Within PBEsol ΔSCF on r2SCAN+rVV10 geometries, an O atom (bonded to C) of intact adsorbed tricarbonyl(1,3-cyclohexadiene)ruthenium on pristine W(110) (areal coverage of 0.88 per square nanometer) (remark: its lab check passed, but had no case like this; partly dissociated, with a bond stretched by over 18%; a charge-transfer final state, so the main line may lie higher) is found to have an O 1s core-level binding energy (CLBE, Fermi-level reference, aligned to one measured peak) of 532.55 eV. Within PBEsol ΔSCF on r2SCAN+rVV10 geometries, a surface O atom (bonded to Ga, and to Cl of the adsorbate; 0.3 Å above the adsorbate-free surface's top heavy atom) beside reacted Cl2 (split into Cl (on O) and Cl (on Ga)) on bare (010)-oriented β-Ga2O3 surface (areal coverage of 0.73 per square nanometer) (remark: its lab check passed, but had no case like this; the surface is metastable, as it has a lower form; other products may be lower; less sure, as electrons probably drifted into a level that the hole pulls down) is found to have a BE(O 1s) relative to E_vac of the surface prior to adsorption (single-line experimental calibration) of 538.73 eV and an O 1s relative binding energy (substrate line set to zero) of 2.30 eV. A surface O atom (bonded to Ga, and to W of the adsorbate; 0.1 Å below the adsorbate-free surface's top heavy atom) beside the adsorbed product of the step O-H* + WF6 → O-WF5* + HF on GaAs(110), with one OH on each top Ga and one H on each top As (coverage 0.74 per nm²) was studied in r2SCAN ΔSCF on r2SCAN+rVV10 geometries (remark: its lab check passed, but had no case like this; the surface is metastable, as it has a lower form; the product may have lower forms; less sure, as electrons probably drifted into a level that the hole pulls down), where its BE(O 1s) relative to E_vac of the surface prior to adsorption (single-line experimental calibration) equals 536.46 eV. A surface O atom (bonded to 2 Sn, and to Si of the adsorbate; level with the adsorbate-free surface's top heavy atom) beside reacted SiMe3Cl (split into C3H9Si (on O) and Cl (on Sn)) on pristine rutile SnO2(110) (areal coverage of 0.78 per square nanometer) was studied in HSE06 ΔSCF on r2SCAN+rVV10 geometries (remark: its lab check passed, but had no case like this; other products may be lower), where its BE(O 1s) relative to E_vac of the surface prior to adsorption (single-line experimental calibration) equals 537.49 eV and its O 1s relative binding energy (substrate line set to zero) equals 0.48 eV. Within PBEsol ΔSCF on r2SCAN geometries, an O atom (bonded to 3 Al at 1.73 to 1.82 Å; 2.7 Å from the defect's centre; 3.8 Å into the amorphous Al2O3 from the electrode's outer plane) at interstitial O (1.9 Å into the amorphous Al2O3 from the electrode's outer plane) in a stack of TiN(001)/a-Al2O3/TiN(001) MIM structure (remark: atoms' shifts narrowly missed their lab check; one small model of the interface; the stack has a lower, rebuilt form; includes a wider rearrangement of the stack; the oxide's binding energies are probably too high) is found to have an O 1s XPS peak position in binding energy (EF = 0, calibrated to one measured peak) of 532.45 eV. Within HSE06 ΔSCF on r2SCAN+rVV10 geometries, a surface O atom (bonded to H and 2 Hf; donating an H bond to O; 0.3 Å below the adsorbate-free surface's top heavy atom) beside the adsorbed product of the step O-H* + (O)2HfCl2* → (O)3HfCl* + HCl (earlier: HfCl4 binds at O-H and loses Cl as HCl, then the grafted group loses Cl as HCl to another O-H) on hydroxylated (001) surface of monoclinic HfO2 with 7.6 bridging OH groups per nm² (areal coverage of 0.95 per square nanometer) (remark: its lab check passed, but had no case like this; the product may have lower forms) is found to have a BE(O 1s) relative to E_vac of the surface prior to adsorption (single-line experimental calibration) of 536.25 eV and an O 1s relative binding energy (substrate line set to zero) of 0.94 eV. An O atom (in C5H5MgO3; bonded to 2 O) of the adsorbed product of the step O-Mg(C5H5)* + O3 → O-Mg(C5H5O3)* (earlier: MgCp2 binds at O-H and loses Cp as CpH) on hydroxylated MgO(111), with 13.1 bridging OH per nm² (coverage 1.09 per nm²) was studied in HSE06 ΔSCF on r2SCAN+rVV10 geometries (remark: its lab check passed, but had no case like this; the product may have lower forms; less sure, as electrons probably drifted into a level that the hole pulls down), where its BE(O 1s) relative to E_vac of the surface prior to adsorption (single-line experimental calibration) equals 537.27 eV and its O 1s relative binding energy (substrate line set to zero) equals 5.18 eV. A surface O atom (bonded to 5 La; 3.3 Å below the adsorbate-free surface's top heavy atom) beside the adsorbed product of the step O-H* + AlCl3 → O-AlCl2* + HCl on hydroxyl-terminated hexagonal La2O3(0001) with a surface OH density of 10.0 nm⁻² (areal coverage of 0.83 per square nanometer) was studied in HSE06 ΔSCF on r2SCAN+rVV10 geometries (remark: its lab check passed, but had no case like this; one of several forms of this termination; the surface is metastable, as it has a lower form; the product may have lower forms; a little less sure, as it converged slowly), where its BE(O 1s) relative to E_vac of the surface prior to adsorption (single-line experimental calibration) equals 531.51 eV.